r²SCAN gives a potassium substitutional on indium in bixbyite indium oxide (space group Ia-3, cubic) (In position of site symmetry S6, defect charge -2) an off-centre shift of potassium relative to the lattice site of 0.00 Å.

r²SCAN predicts that a potassium substitutional on aluminum in α-alumina (space group R-3c, rhombohedral) (charge state -2, K relaxed off-center) has an off-centre shift of potassium relative to the lattice site of 0.51 Å.